First-principles data

crystal  system  theory  remark  relative energy with respect to the ferroelectric Pca2_1 phase [meV per formula unit]
monoclinic (P21/c) ZrO2 with Sc on 3.12% of the cation sites and Cl on 1.56% of the anion sites  stress-free, one quasi-random Zr31ScO63Cl cell  r²SCAN+rVV10  not checked against measurements  -34.8
orthorhombic antipolar HfO2 (space group No. 61, Pbca) containing magnesium on 3.12% and tungsten on 3.12% of its cation sites  fully relaxed, single Hf30MgWO64 SQS  DFT-r2SCAN  not checked against measurements  -15.0
Y-substituted HfO2 in the tetragonal P42/nmc structure (6.25% of cation sites, filled layer by layer in adjacent planes normal to the polar phase's c axis) with charge-balancing vacancies on 1.56% of the O sublattice  Hf30Y2O63 periodic cell, no epitaxial constraint, relaxed lattice  DFT (LDA)  the same calculation in r2SCAN+rVV10 missed its lab check  26.2
tetragonal (P42/nmc) Hf0.25Zr0.75O2 with Ba on 3.12% of the cation sites and compensating vacancies on 1.56% of the O sites  stress-free, one quasi-random Zr24Hf7BaO63 cell  HSE06 on r²SCAN+rVV10 geometries  the same calculation in r2SCAN+rVV10 missed its lab check  29.8
non-polar orthorhombic (Pbcn) ZrO2 with Se on 3.12% of the anion sites  Zr32O62Se2 periodic cell, no epitaxial constraint, relaxed lattice  r²SCAN+rVV10  not checked against measurements  67.4
orthorhombic antipolar Hf0.5Zr0.5O2 (space group No. 61, Pbca) containing scandium on 9.38% and vanadium on 9.38% of its cation sites  fully relaxed, single Hf13Zr13Sc3V3O64 SQS  DFT-PBEsol  not checked against measurements  11.0
tetragonal (P42/nmc) ZrO2 with La on 6.25% of the cation sites and Mo on 3.12% of the cation sites  stress-free, one quasi-random Zr29La2MoO64 cell  DFT-r2SCAN  the same calculation in r2SCAN+rVV10 missed its lab check  -2.7
Hf0.5Zr0.5O2:Al,Gd (antipolar Pbca, Al = 6.25% of cations, Gd = 6.25% of cations, compensating V_O = 3.12% of O sites)  fully relaxed, single Hf14Zr14Al2Gd2O62 SQS  DFT (LDA)  not checked against measurements  -18.1
Gd:Hf0.75Zr0.25O2 in the antipolar Pbca phase, 12.5 cation% Gd, with compensating V_O on 3.12% of O sites  fully relaxed, single Hf21Zr7Gd4O62 SQS  DFT (LDA)  not checked against measurements  -0.6
antipolar orthorhombic (Pbca) Hf0.5Zr0.5O2 with Mg on 3.12% of cation sites, compensating vacancies on 1.56% and uncompensated vacancies on 1.56% of O sites  fully relaxed, single Zr16Hf15MgO62 SQS  DFT-PBEsol  not checked against measurements  -8.9
Ti-doped monoclinic Hf0.75Zr0.25O2 (P21/c) with 3.12% of cation sites substituted  fully relaxed, single Hf23Zr8TiO64 SQS  DFT-PBEsol  not checked against measurements  -60.6
Hf0.5Zr0.5O2 in the tetragonal P42/nmc structure with Ho replacing 6.25% of the cations, charge-balanced by vacancies on 1.56% of the O sites  fully relaxed, single Hf15Zr15Ho2O63 SQS  r²SCAN+rVV10  this method missed its lab check  19.3
Ga-doped monoclinic Hf0.25Zr0.75O2 (P21/c) with Ga on 12.5% of cation sites and charge-compensating vacancies on 3.12% of O sites  fully relaxed, single Zr21Hf7Ga4O62 SQS  HSE06 on r²SCAN+rVV10 geometries  not checked against measurements; the polar phase is strongly distorted  -56.9
t-Hf0.5Zr0.5O2 (space group P42/nmc) co-doped with 6.25% La and 3.12% Ce on cation sites plus 1.56% compensating V_O per O site  fully relaxed, single Zr15Hf14La2CeO63 SQS  DFT-PBEsol  the same calculation in r2SCAN+rVV10 missed its lab check  10.3
antipolar orthorhombic (Pbca) Hf0.5Zr0.5O2 with S on 6.25% of the anion sites  fully relaxed, single Hf16Zr16O60S4 SQS  DFT-PBEsol  not checked against measurements  -13.1
Tb:HfO2 in the antipolar Pbca phase, 18.8 cation% Tb, with compensating V_O on 4.69% of O sites  fully relaxed, single Hf26Tb6O61 SQS  r²SCAN+rVV10  not checked against measurements; the polar phase is strongly distorted; a more distorted form of the stress-free antipolar phase is lower  33.6
yttrium and vanadium co-doped HfO2, monoclinic P21/c polymorph, 3.12% and 3.12% of cation sites respectively  fully relaxed, single Hf30YVO64 SQS  HSE06 on r²SCAN+rVV10 geometries  not checked against measurements  -56.7
S-doped monoclinic ZrO2 (P21/c) with S on 3.12% of anion sites  Zr32O62S2 periodic cell, no epitaxial constraint, relaxed lattice  HSE06 on r²SCAN+rVV10 geometries  not checked against measurements  -65.5
Si-doped monoclinic Hf0.75Zr0.25O2 (P21/c) with 3.12% of cation sites substituted  fully relaxed, single Hf23Zr8SiO64 SQS  DFT (LDA)  not checked against measurements  -45.6
non-polar orthorhombic (Pbcn) HfO2 with La on 3.12% of the cation sites, Y on 3.12% of the cation sites and compensating vacancies on 1.56% of the O sites  stress-free, one quasi-random Hf30LaYO63 cell  r²SCAN+rVV10  not checked against measurements  78.7
tetragonal phase of HfO2 (space group P42/nmc) with La substituting 12.5% of cation sites and charge-compensating vacancies on 3.12% of O sites, the dopants stacked in consecutive adjacent cation planes normal to the polar phase's a axis  Hf28La4O62 periodic cell, no epitaxial constraint, relaxed lattice  DFT (LDA)  the same calculation in r2SCAN+rVV10 missed its lab check; the tetragonal cell is distorted, and is tetragonal only on average  -41.3
magnesium and tantalum co-doped tetragonal-phase ZrO2 (P42/nmc), at 6.25% and 12.5% of cation sites, respectively  fully relaxed, single Zr26Ta4Mg2O64 SQS  DFT-r2SCAN  the same calculation in r2SCAN+rVV10 missed its lab check  25.9
orthorhombic antipolar HfO2 (space group No. 61, Pbca) containing calcium on 6.25% and niobium on 12.5% of its cation sites  fully relaxed, single Hf26Nb4Ca2O64 SQS  HSE06 on r²SCAN+rVV10 geometries  not checked against measurements  -8.6
zinc and molybdenum co-doped tetragonal-phase ZrO2 (P42/nmc), at 3.12% and 3.12% of cation sites, respectively  fully relaxed, single Zr30ZnMoO64 SQS  HSE06 on r²SCAN+rVV10 geometries  the same calculation in r2SCAN+rVV10 missed its lab check  7.9